Calculated properties

With HSE06, we obtain for a (100)-oriented YRh$_{2}$B$_{2}$C surface (I4/mmm) (film thickness 3.7 Å) (remark: doubtful: it includes the strain energy of another functional's geometry) a γ$_{surf}$ of 1.94 J/m². With HSE06, we obtain for Ba$_{2}$PdAu$_{3}$Zn$_{4}$ (P$\bar{4}$m2) a density of states N(E) averaged over approximately E$_{F}$ ± 0.4 eV of 0.388 states/eV per atom. With HSE06, we obtain for F substituting for O (site 3 of 4) in Y5Ge2O12 (C2/m) (1 in 24) a substitutional energy of -4.36 eV. With HISS, we obtain for La$_{2}$Cu$_{2}$Ga (C2/m) a density of states N(E) averaged over approximately E$_{F}$ ± 0.4 eV of 0.649 states/eV per atom. With r²SCAN, we obtain for Hf2MnRh (P4/mmm) a c$_{33}$ of 350.7 GPa, a c$_{44}$ of 71.40 GPa, a ν (Hill average) of 0.300, a longitudinal wave velocity of the polycrystalline aggregate of 4.809 km s⁻¹, a v$_{t}$ (polycrystal) of 2.571 km s⁻¹ and a θ$_{D}$^el of 337.9 K. Calculations on the (11-20) surface of Cd4HgSTe4 (R3m) (9.0 Å film) with HSE06 yield a γ$_{surf}$ of 0.18 J/m². Calculations on Pd$_{3}$Ag$_{2}$Sn (P2/m) with r²SCAN yield a formation energy from the elements of -0.29 eV per atom. With r²SCAN, we obtain for Tl$_{4}$InBr$_{5}$ (I4/m) an electron effective mass m* of 0.32 mₑ. Calculations on a (10$\bar{1}$0)-oriented Ti$_{6}$AuAs$_{2}$ surface (P$\bar{6}$2m) (film thickness 18.2 Å) with r2SCAN+D3(BJ)-ATM+SOC yield a WF of 4.05 eV. With HSE06+D3, we obtain for Pd$_{3}$V$_{2}$S$_{8}$ (P$\bar{3}$m1) a lattice parameter a of 7.204 Å, a unit cell dimension c of 6.766 Å, a crystallographic density D$_{x}$ of 3.701 g/cc, an average nearest-neighbor distance ⟨d$_{NN}$⟩ of 2.160 Å and a mean interlayer d-spacing of 6.766 Å. Calculations on substitutional Cl on the S site (ClS) (site 6 of 7) in W$_{3}$MoS$_{7}$Se (Pm) (on 1 of 28 sublattice sites) with HSE06 (remark: doubtful: it includes the strain energy of another functional's geometry) yield a substitutional energy of 2.03 eV. Calculations on ScBi$_{3}$S$_{6}$ (R$\bar{3}$) with DD-RSH-CAM yield a calculated max. energy gap near E$_{F}$ of 2.623 eV and a calculated occupied-unoccupied gap of 2.623 eV. Calculations on a (100)-oriented Pd$_{3}$In surface (Pmmn) (film thickness 4.6 Å) with HSE06 (remark: doubtful) yield a WF of 4.69 eV. With HSEsol, we obtain for potassium cuprate(III) (Cmcm) a calculated min. direct gap of 3.349 eV. Calculations on Al substituting for Ge (site 1 of 2) in CuGe2As3 (Cc) (1 in 12) with HSE06 yield a substitutional energy of -0.86 eV. Calculations on a (11$\bar{2}$0)-oriented BaSbAsO$_{6}$ surface (P312) (film thickness 10.3 Å) with BEEF-vdW (remark: doubtful: it includes the strain energy of another functional's geometry) yield a γ$_{surf}$ of 0.80 J/m². With r²SCAN, we obtain for MnCo$_{2}$Pt$_{5}$ (Fmm2) a density of states N(E) averaged over approximately E$_{F}$ ± 0.4 eV of 0.709 states/eV per atom, a spin polarization P close to the Fermi level of -35.58 % and a largest on-site spin moment of 3.977 μB. Calculations on the neutral Zn self-interstitial (Zn$_{\mathrm{i}}$) in Mg$_{3}$ZnO$_{4}$ (C2/m) (relative to the pure elements, supercell of 32 atoms) with PBEsol yield a formation energy E$_{f}$ of 5.17 eV. With PBEsol+DMFT, we obtain for a neutral Fe vacancy (VFe) in Fe$_{2}$ZnGa (P4/mmm) (32-atom host supercell) a largest paramagnetic-state d-shell local moment at long times of 1.976 μB and a max. d-shell μ$_{inst}$ of 2.385 μB. Calculations on substitutional Hg on the Ag site (HgAg) (site 2 of 2) in NaScAg$_{2}$Cl$_{6}$ (R3) (on 1 of 8 sublattice sites) with HSE06 yield a substitutional energy of 1.03 eV. With HSE06, we obtain for a neutral O interstitial (O$_{\mathrm{i}}$) in Cs$_{2}$LuAgBr$_{6}$ (Fm$\bar{3}$m) (relative to the pure elements, supercell of 30 atoms) (remark: doubtful: it includes the strain energy of another functional's geometry) a formation energy E$_{f}$ of 0.50 eV. Calculations on the (11-20) surface of NiSiP2 (P3m1) (3.4 Å film) with r²SCAN yield a γ$_{surf}$ of 1.01 J/m². With HSE06, we obtain for a (110)-oriented SrCa$_{3}$Ge$_{2}$ surface (Pmc2$_{1}$) (film thickness 8.5 Å) an IP of 2.56 eV. With HSE06, we obtain for the (10-11) surface of RuNi2Cu2 (R-3m) (4.4 Å film) a calculated band gap of 0.00 eV.